LAK on r²SCAN geometries run on amorphous ternary oxide containing gallium and zinc in a mole ratio of 1 to 1, Ga atom (bonded to 4 O at 1.81 to 1.87 Å), sample 5, generated by quenching, no defect introduced (remark: such values missed their lab check; a learned potential made the glass) finished: ⁷¹Ga quadrupole coupling C_Q (eQV_zz/h) = 15.8 MHz
PBEsol ΔSCF on r²SCAN+rVV10 geometries run on Ta2O5 (amorphous, 4.7 surface OH per nm²), O atom (in C2H3O2; bonded to C, and to Ta of the surface) of reacted acetic acid (split into C2H3O2 (on Ta) and H (on O)), θ = 0.79 nm⁻² (remark: not checked against measurements; one small patch, and a learned potential made the glass; the surface is metastable, as it has a lower form; other products may be lower) finished: E_B(O 1s) − E_B(O 1s, O bonded to C in AcOH gas) = -1.80 eV
r²SCAN+rVV10//rev-vdW-DF2 run on WOCl4 on Si-terminated tetragonal WSi2(112) in the presence of preadsorbed chlorine (6.4 × 10¹⁴ atoms/cm²), periodic surface cell of 1.24 square nanometres (remark: the same calculation in rev-vdW-DF2 missed its lab check on clean surfaces; the surface itself rearranges; the layer has a lower arrangement that the search missed; may include a further rebuilding of the surface) finished: adsorption energy E_ads (negative = bound) = -0.50 eV
r²SCAN with semicore states run on amorphous ternary oxide containing indium and gallium in a mole ratio of 1 to 2, In atom (bonded to 6 O at 2.07 to 2.35 Å), sample 8, generated by quenching, no defect introduced (remark: such values missed their lab check, which had only other elements; a learned potential made the glass; the sign means little, as η is near 1) finished: quadrupole coupling constant C_Q of ¹¹⁵In = 254 MHz
HSE06 on r²SCAN geometries run on amorphous ternary oxide containing indium and gallium in a mole ratio of 1 to 1, In atom (bonded to 6 O; to 5 O without the defect; 2.67 Å from the defect) at interstitial H (charge +1; as a hydroxyl; nearest metals In at 2.7 Å, In at 2.7 Å, In at 2.8 Å, Ga at 3.0 Å and Ga at 3.4 Å) (remark: such values missed their lab check, which had only other elements; a learned potential made the glass) finished: quadrupole coupling constant C_Q of ¹¹⁵In = -289 MHz
LAK on r²SCAN geometries run on amorphous Ga-Zn oxide (Ga:Zn = 1:2), Ga atom (with a share of the trapped electrons; neighbours O at 1.88, 1.88 and 1.96 Å; nearest metal Zn at 2.37 Å; 1.71 Å from the defect) at an O vacancy (charge 0; the missing O was bonded to 1 Ga and 3 Zn; nearest metals Zn at 1.4 Å, Ga at 1.7 Å, Zn at 2.5 Å, Zn at 2.7 Å and Zn at 2.8 Å) (remark: such values missed their lab check; a learned potential made the glass; the sign means little, as η is near 1) finished: ⁷¹Ga quadrupole coupling C_Q (eQV_zz/h) = -19.7 MHz, η (EFG) = 0.91
transition-state theory with Eckart tunneling on CCSD(T)//ωB97X-D3(BJ) run on reaction of AlH(CH3)I with HI to form AlHI2 and CH4 in the gas phase (remark: the same calculation in ωB97M-V missed its lab check on rates; its basis overbinds saddles with such heavy atoms, so the barrier is probably too low) finished: log₁₀[k_∞(100 °C)/(cm³ molec⁻¹ s⁻¹)] = -16.5, log₁₀[k_∞(200 °C)/(cm³ molec⁻¹ s⁻¹)] = -15.8, log₁₀[k_∞(300 °C)/(cm³ molec⁻¹ s⁻¹)] = -15.4, log₁₀[k_∞(400 °C)/(cm³ molec⁻¹ s⁻¹)] = -15.0
HISS run on oxygen vacancy in amorphous In–Nb–O (In:Nb = 5:1), per-site values, averaged (remark: a learned potential made the glass; not checked against measurements; single trapped electrons weren't searched, and may be lower in hybrids; some of its traps are shallow in r2SCAN, and may ionise in a larger cell; at some sites another trap is over 1 eV lower) finished: transition level ε(+2/0) measured down from the CBM = -0.01 eV, E_C − ε(+2/0) after any downhill hop in each charge state = -0.06 eV
DFT (r2SCAN) run on Ni3Si (Pm-3m), Nb atom occupying a Ni lattice site (Nb_{Ni}) finished: net Bader charge of niobium = 1.18 e, atomic magnetic moment of niobium = 0 μ_B, V_rel = 10.3 Å^3, closest Nb-Ni contact = 2.50 Å, closest Nb-Si contact = 2.64 Å
DFT (r2SCAN) run on Mo3Si (Pm-3n), Br bound to the Si vacancy, Br coordinated by 12 Mo, vacancy formation energy included, Br referenced to Br2 gas and removed Si to elemental Si (remark: not checked against measurements) finished: heat of solution without zero-point correction = 5.59 eV, ZPE-corrected solution energy = 5.60 eV
ωB97M-V/SMD//B3LYP-D4 run on the aqueous oxidation of the Si-Ge bond of SiH2-Ge on an edge of a ten-atom cage cut from silicon and capped with H, as on a (100) face, with Si elsewhere (a cluster model of SiGe) by H2O2, 3 further explicit waters, etchant at 1 mol/L, multistep oxidation (remark: this method missed its lab check) finished: electronic energy of the reactant complex relative to the isolated reactants = -24.3 kJ/mol, E_elec rel. to isolated reactants (TS1, Si-O formation, 2 × H transfer) = 47.3 kJ/mol, electronic energy of the intermediate (IM, adduct) relative to the separated-reactant asymptote = 45.4 kJ/mol, electronic energy of the second transition state relative to the separated reactants (Ge-O forms, Si-Ge breaks, O-O breaks and 2 H transfers) = 65.7 kJ/mol, product complex (PC) electronic energy relative to infinitely separated reactants = -432.3 kJ/mol
harmonic transition-state theory on r²SCAN+rVV10//rev-vdW-DF2 run on reaction Al(iPr-amd)* → Al* + iPr-amd* on Al-terminated Ni2Al3(10-11), iPr-amd: N,N'-diisopropylacetamidinate (remark: the same calculation in rev-vdW-DF2 missed its lab check on barriers; DFT didn't follow the whole path) finished: log10(k_f/s⁻¹) at 200 °C = 3.2, log10(k_f/s⁻¹) at 300 °C = 5.0, log10(k_f/s⁻¹) at 400 °C = 6.3, log10 of the reverse reaction rate per site in s⁻¹ at unit coverages and 300 °C = -1.9
optB88-vdW//rev-vdW-DF2 run on bond scission in adsorbed HfNBr yielding HfBr* + N* on the Hf/N termination of HfN(100) (remark: the same calculation in rev-vdW-DF2 missed its lab check) finished: E_TS − E_IS, with the adsorbed reactant as initial state = 3.29 eV
ωB97M-V//ωB97X-D3(BJ) run on gas-phase dissociative ionization e⁻ + SbCl2(NHtBu) → SbCl(NHtBu)⁺ + Cl + 2 e⁻ (remark: not checked against measurements) finished: 0 K thermochemical limit for the reaction = 10.30 eV
hybrid DFT (HSE06) run on oxygen vacancy in amorphous Ga–Zn–O (Ga:Zn = 2:1), 8-site average, local environment of the O site: 3 Ga (remark: a learned potential made the glass; not checked against measurements) finished: lowest single-hop barrier, charge +2, vacancy moving = 0.66 eV
binary-encounter-Bethe (BEB) theory on G0W0 levels//ωB97X-D3(BJ) run on gaseous CClI2, name: chlorodiiodomethyl radical (remark: not checked against measurements) finished: electron energy at the ionization cross section maximum = 58 eV